1. antiparallel bilayer of boron phosphide in Ab Ba stacking, anion positions in capital letters, lowest atomic plane first: rev-vdW-DF2 (remark: not checked against measurements) interlayer gap Δz between the interfacial atomic planes 3.952 angstrom, rigid-layer breathing mode frequency 63.1 cm-1